Calculations on complex of one oxygen vacancy and 2 hydrogen atoms near the a-Al2O3/a-SiO2 interface (in the amorphous Al2O3, 1.2 Å away from interface 1) with HSE06 (remark: one site in one model; includes a wider rearrangement of the stack; an unsure charge correction; a lower structure may be missing; not checked against measurements) yield a binding energy (positive if bound) relative to 2 separate atoms of interstitial H 2.1 Å into the amorphous Al2O3 (Fermi level at mid-gap of amorphous Al2O3) of 0.32 eV.